First-principles data

Calculations on orthorhombic IrMn2 (space group Cmmm, orthorhombic) with DFT (r2SCAN) yield an energy gain of noncollinear order over the lowest collinear state of 28.7 meV per magnetic atom, a frozen-geometry noncollinear (NCL) energy gain of 22.9 meV per magnetic atom, a stabilisation energy of non-coplanar magnetic order with respect to the lowest-energy planar or collinear order of 0.0 meV per magnetic atom, an E(trial's own order) − E(lowest order found, collinear or not) of 28.7 meV per magnetic atom, an angle between the closest noncollinear magnetic moments of 152 deg and a net magnetisation per magnetic atom with non-collinear spins allowed of 0.13 Bohr magnetons.

With DFT (r2SCAN), we obtain for Ba2Au5Zn3 (space group Ibam) a mass per unit volume of 10.49 g/cm³, a ΔE vs. competing phases of 37 meV atom⁻¹, an atomization energy per atom of 3.11 eV/atom and a DOS at E_F of 0.39 per eV per atom.

Calculations on La4Sn3 (space group I-43d) with Boltzmann equation in the hybrid HSE06 yield a mean phonon Γ/ω (HSE06, 300 K) of 1.1 %.

With DD-r²SCANH with spin-orbit coupling, we obtain for triclinic Na2Te4O9 (space group P-1, triclinic) a smallest vertical gap relative to the band gap E_g, both from DD-r2SCANH of 0.17 eV.